Q: What does r²SCAN give for HfIrSi (space group P-62m)?
A: The net moment is 0.0 μB/atom.

Task: estimate the r²SCAN result for Hf2N3Na (space group Immm).
Answer: calculated least direct gap 1.55 eV